{"compound": "Ge5SiN8", "space_group": "I-4", "method": "PBE", "remark": "doubtful", "reciprocal of the direction-averaged inverse hole effective mass [m₀]": 1.454}
{"compound": "cadmium hafnate", "space_group": "Cm", "method": "LDA", "reciprocal of the direction-averaged inverse hole effective mass [m₀]": 1.455}
{"compound": "Al3Mo2", "space_group": "Fmmm", "method": "PBEsol", "theoretical density [g/cc]": 5.827, "average nearest-neighbor distance [angstrom]": 2.664, "lattice parameter a [angstrom]": 3.218, "lattice constant b [angstrom]": 4.430, "c-axis lattice parameter [angstrom]": 21.82, "average nearest-neighbor distance at the 8-coordinate Al site [angstrom]": 2.738}
{"compound": "Mg3ZnTe4", "space_group": "P-43m", "method": "TPSS", "cell volume per atom [Å³/atom]": 33}
{"compound": "NbTiN2", "space_group": "P4/mmm", "system": "on the lattice of HfTiN2", "method": "PBEsol", "average nearest-neighbor distance [angstrom]": 2.183, "average nearest-neighbor distance at the 6-coordinate Nb site [angstrom]": 2.188}
{"compound": "nickel monosilicide", "space_group": "Pmmn", "system": "+1.2% uniaxial strain along [010]", "method": "PBEsol", "density of states within about 0.2 eV of the Fermi energy [states/eV per atom]": 0.271, "Fermi velocity averaged over the Fermi surface [10⁵ m/s]": 5.807, "elastic strain energy [meV atom⁻¹]": 0.255, "uniaxial stress (tension positive) [GPa]": 0.361}
{"compound": "SiSn", "space_group": "P-3m1", "method": "PBEsol", "cell volume per atom [Å³/atom]": 26}
{"compound": "Ba2CaReS6", "space_group": "I4/m", "system": "-1% uniaxial strain along [001]", "method": "PBEsol", "⟨ε⊥⟩ [%]": 0.359}
{"compound": "Ga4AsSb2P", "space_group": "Pm", "method": "PET-OMat-S (machine-learned potential)", "bulk modulus K [GPa]": 53}
{"compound": "YAlInN3", "space_group": "P3m1", "method": "PBEsol", "static dielectric constant": 40}
{"compound": "LiAgNiTe2", "space_group": "C2/m", "method": "PBEsol", "density of states within about 0.2 eV of the Fermi energy [states/eV per atom]": 0.571}
{"compound": "Ba2NbTiO6", "space_group": "P4/mmm", "system": "-1% biaxial strain in the (110) plane", "method": "SCAN", "density of states within about 0.2 eV of the Fermi energy [states/eV per atom]": 0.201}
{"compound": "SiGe", "space_group": "C2/c", "method": "PBE", "reciprocal of the direction-averaged inverse hole effective mass [m₀]": 0.138}
{"compound": "ZrTa2W2C5", "space_group": "Imm2", "method": "PBEsol", "density of states within about 0.2 eV of the Fermi energy [states/eV per atom]": 0.400}
{"compound": "ScSnSbS4", "system": "2D slab", "method": "MACE-MPA-0 (machine-learned potential)", "average in-plane Young's modulus Y2D [N/m]": 68.45}
{"compound": "germanium disulphide", "system": "2D slab, +0.8% biaxial strain in its plane", "method": "PBE", "remark": "without LO-TO splitting", "top zone-centre optical mode [1/cm]": 449}
{"compound": "SrPbRu2O6", "space_group": "I-42m", "method": "LDA", "remark": "doubtful", "cell volume per atom [Å³/atom]": 12}
{"compound": "Ge2BiSbTe5", "space_group": "R3m", "method": "LDA", "cell volume per atom [Å³/atom]": 30}
{"compound": "tantalum monoarsenide", "space_group": "I41md", "method": "PBE", "elastic stiffness constant C44 [GPa]": 86.63}
{"compound": "Ag2Cu3InSn2", "space_group": "Pm", "system": "+1% biaxial strain in the (100) plane", "method": "r2SCAN", "maximum distance from Cu to its first-shell neighbors [angstrom]": 2.961, "out-of-plane strain normal to (100) [%]": -0.969}
{"compound": "Ti2AgZn", "space_group": "P4/mmm", "method": "PBEsol", "E_f [eV atom⁻¹]": -0.1}
{"compound": "ScSbTe3", "space_group": "P3m1", "method": "PET-OMAD-S+D3(BJ) (machine-learned potential)", "wavenumber of the lowest-lying optical phonon at the Brillouin zone centre (negative if imaginary) [1/cm]": 17.76}
{"compound": "B-Nb2O5", "space_group": "C2/c", "system": "-1.5% uniaxial strain along [100]", "method": "mBJ", "electron effective mass m* [m₀]": 1.34, "expt.": "unstrained Nb2O5 (phase not stated): electron mass = 3 m_e (density-of-states)"}
{"compound": "LiTl2Bi3Se6", "space_group": "C2/m", "system": "-0.75% biaxial strain in the (010) plane", "method": "PBE", "calculated smallest direct gap [eV]": 0.704}